DFT results

Formula & Space group & Case & Theory & Remark & Result \\
\hline
MgV5Ru6 & Immm & - & MACE-MPA-0 (machine-learned potential) & without LO-TO splitting & highest-frequency Γ mode without LO–TO splitting 375 cm^-1 \\
Cu₂InSe₂S & Cc & (010)-oriented surface, 17.6 Å thick film & r²SCAN & - & DOS near E_F (about ±0.2 eV) 0.576 states/eV per atom \\
LuTaN2O & Pmc21 & neutral N vacancy (site 1 of 3), 40-atom cell & GGA-PBEsol & - & calculated width of the largest electronic gap close to E_F 1.288 eV; calculated energy of the lowest unoccupied state relative to the highest occupied state 0.000 eV \\
TiTa3Co8 & P-4m2 & Sn substituting for Ta (next to 12 Co and 4 Ta), 1 in 6 & GGA-PBEsol & - & DOS near E_F (about ±0.4 eV) 1.375 states/eV per atom; spin polarization near E_F -17.13 %; total spin magnetic moment of the cell 6.28 μB; maximum site-projected spin moment 0.443 μB \\
YScInN₃ & Pmmn & (010)-oriented surface, 7.1 Å thick film & GGA-PBEsol & - & ionization potential (IP) 3.9 eV \\
LuScO₂ & R3̄m & (112̄0)-oriented surface, 6.9 Å thick film & r²SCAN+rVV10 & - & work function 2.7 eV \\
inverse perovskite Ca₃TlN & - & Na substitutional on Ca, site fraction 1/24 & r²SCAN+SOC & doubtful: it includes the strain energy of another functional's geometry & energy of substitution 1.5 eV \\
Hf₄C₂SbAs & P6̄m2 & Zr substitutional on Hf (site 1 of 2), site fraction 1/16 & BEEF-vdW & - & energy of substitution -0.1 eV \\
K₂HfH₆ & P6̄2m & (101̄0)-oriented surface, 21.7 Å thick film & WC & - & ionization potential (IP) 4.0 eV \\
Cs2PoCl2Br4 & I4/mmm & Bi substituting for Po, 1 in 4 & r²SCAN+D4 & - & total spin magnetic moment of the cell 1 μB; maximum site-projected spin moment 0.132 μB \\
CaRhBi & Pnma & (001)-oriented surface, 15.9 Å thick film & GGA-PBEsol & doubtful: this method may have relaxed the cell to another structure than the given one & E_surf 1.1 J/m2 \\
CaIrO3 & P6322 & Pt substituting for Ir, 1 in 6 & HSE06 & - & DOS near E_F (about ±0.4 eV) 0.244 states/eV per atom \\
8H-SiC & P63mc & Mn substituting for Si (site 2 of 4), 3.12% Mn & r²SCAN & - & lattice parameter a 3.082 Å; lattice parameter c 20.18 Å; avg. dopant–NN distance (4 neighbors) 1.961 Å; relative variation of the volume per atom 0.414 % \\
SnS2 & I41/amd & Ge substituting for S, 1 in 16 & DD-RSH-CAM & - & maximum site-projected spin moment 0.000 μB \\
Ti₅Ni₃ & P4/mmm & (110)-oriented surface, 8.4 Å thick film & r²SCAN & - & work function 4.0 eV \\
CuPt-ordered Ga₂PAs & R3m & neutral Ga antisite on the As site, 28-atom simulation cell & r²SCAN & - & avg. 1NN radial relaxation around the defect (+ outward, − inward) -0.012 Å; maximum host-atom displacement 0.075 Å \\
RuPt & C2/m & Zn substitutional on Pt, site fraction 1/18 & r²SCAN & - & energy of substitution -0.8 eV \\
Zr₂VMnGe₂ & P4̄m2 & (001)-oriented surface, 14.1 Å thick film & GGA-PBEsol & - & E_surf 2.0 J/m2 \\
In₆GaBi & P4/mmm & Sn substitutional on In (next to 4 Ga and 8 In), site fraction 1/24 & LDA & doubtful: it includes the strain energy of another functional's geometry & energy of substitution 0.4 eV \\
Ta₄NbC₅ & I4/m & - & GGA-PBEsol & - & B_0 340 GPa \\
YSc7 & Fm-3m & Zr substituting for Y, 1 in 4 & LDA & doubtful: it includes the strain energy of another functional's geometry & energy of substitution -0.3 eV \\
CaIrGa3 & I4mm & neutral Ga vacancy (8-fold site), 25-atom cell, from the pure elements & PET-OMAD-S (machine-learned potential) & - & defect formation energy 1.5 eV \\
Mg₂SiO₄ & Fd3̄m & Sn substitutional on Mg, site fraction 1/16 & MS-B86bl & doubtful: it includes the strain energy of another functional's geometry & energy of substitution 6.3 eV \\
MnFe₅CoNi & Immm & neutral Ni antisite on the Co site, supercell size: 32 atoms, reference: pure elements & GGA-PBEsol & - & defect formation energy 0.3 eV \\
Ta₄RhCo & P4/mcc & Fe substitutional on Co, site fraction 1/4 & r²SCAN & - & energy of substitution 0.6 eV \\
La2Ir4AsP3 & P-4m2 & Si substituting for As, 1 in 4 & r²SCAN & - & DOS near E_F (about ±0.4 eV) 0.428 states/eV per atom \\
MgZnSe2 & Cmmm & - & GGA-PBEsol & - & calculated band gap 1.8 eV \\
Zr₆RuIn & R3̄ & (101̄0)-oriented surface, 11.7 Å thick film & optB88-vdW & - & DOS near E_F (about ±0.2 eV) 1.182 states/eV per atom \\
Y6MgZn3Ga2 & Cm & - & GGA-PBEsol & - & B_0 65 GPa \\
La5Cu4Zn & P4/mmm & (110) surface, 10.2 Å film & HSE06 & doubtful: it includes the strain energy of another functional's geometry & E_surf 0.8 J/m2 \\
MgZn₂O₃ & Cc & (010)-oriented surface, 14.5 Å thick film & HSE06 & - & mean NN distance 1.940 Å; distance between the top and bottom atomic planes of the slab 12.88 Å; shortest interatomic distance d_min 1.849 Å \\
W & Pm-3n & Ti substituting for W (14-fold site), 12.5% Ti & r²SCAN & - & lattice parameter a 5.051 Å; avg. dopant–NN distance (14 neighbors) 2.934 Å; relative variation of the volume per atom -0.144 % \\